Computed values

compound, space group, method, states at the Fermi level [per eV per atom]
monoclinic MnCu8Ga2, "C2/m, no. 12", r²SCAN, 0.27
monoclinic Cr2MnRh6, "C2/m, no. 12", r²SCAN, 0.83
YCuGa2, Cmcm, r²SCAN, 0.38
trigonal Ca2Zn6In, "P-3m1, no. 164", r²SCAN, 0.32
CaIr2Si2, P4/nmm, r²SCAN, 0.41
orthorhombic Y3Sc4Ir4, "Immm, no. 71", r²SCAN, 0.56
tetragonal CrNi14Cu, "P4/mmm, no. 123", r²SCAN, 1.12
Ce3Nd5N8, R-3m, r²SCAN, 0.49
monoclinic BaCoGe, "C2/m, no. 12", r²SCAN, 0.35
monoclinic SrNiAu11, "C2/m, no. 12", r²SCAN, 0.32
LaCu2SnSb, P4/nmm, r²SCAN, 0.10
rhombohedral Cu3Pt3Se8, "R-3m, no. 166", r²SCAN, 0.28